DFT results

formula, symmetry, method, calculated band gap Eg [eV]
AcAl₂AmO₆, No. 138, r²SCAN, 0.06
MgIn₂Br₃Cl, No. 71, HSE06, 3.28
BaInGaF₆, No. 156, HSE06, 4.81
ordered Cs₀.₅Rb₁.₅NpS₃, No. 12, HSE06, 2.18